Task: estimate the r²SCAN result for C at the N position in sinoite (disilicon dinitride oxide) (charge +1, C1 symmetry, atom: the defect's C, with 3 Si as neighbours).
Answer: ωE (stiffest axis, all other atoms clamped) 866 cm-1, ν̃_E (intermediate-stiffness axis, all other atoms fixed) 845 cm-1 and ν̃_E (softest axis, all other atoms fixed) 470 cm-1

Task: estimate the r²SCAN result for interstitial H in zinc-blende ZnSe [F-43m] (charge +1, C3v symmetry, atom: the defect's H, with 1 Se as neighbours).
Answer: ωE (stiffest axis, all other atoms clamped) 2304 cm-1, ν̃_E (intermediate-stiffness axis, all other atoms fixed) 344 cm-1 and ν̃_E (softest axis, all other atoms fixed) 341 cm-1

Task: estimate the RPBE at r2SCAN's lattice result for the N-Ge pair (N_O–Ge_Zr) in m-zirconia (charge -1, at a 4-fold site of O, C1 symmetry, atom: the defect's N, with 1 Ge, 3 Zr and 3 O as neighbours).
Answer: ωE (stiffest axis, all other atoms clamped) 619 cm-1

Task: estimate the r²SCAN result for the Si-C pair (Si_Hf–C_O) in HZO [Pc] (polar orthorhombic phase, Hf and Zr in alternate (001) planes, charge +4, at a 4-fold site of O, C1 symmetry, atom: the defect's C, with 2 O and 1 Si as neighbours).
Answer: ωE (stiffest axis, all other atoms clamped) 1201 cm-1, ν̃_E (intermediate-stiffness axis, all other atoms fixed) 1160 cm-1 and ν̃_E (softest axis, all other atoms fixed) 598 cm-1